First-principles data

When B2 YIn is calculated with r²SCAN, the NN Y–In separation is 3.25 angstrom. When trigonal K₃HgMn₂Cl₉ (P3̄m1, trigonal) is calculated with r²SCAN+U+rVV10, the NN Mn–Cl separation is 2.49 angstrom, the NN Hg–Cl separation is 2.62 angstrom and the NN K–Cl separation is 3.57 angstrom. When MgNiSi (Pnma) is calculated with r²SCAN, the NN Ni–Si separation is 2.31 angstrom and the NN Mg–Ni separation is 2.69 angstrom. We ran r²SCAN+rVV10 on monoclinic Na₂Ag₂CaBr₆ (C2/m, monoclinic) and found that its NN Ag–Br separation is 2.84 angstrom, its NN Ca–Br separation is 2.87 angstrom and its NN Na–Br separation is 2.91 angstrom.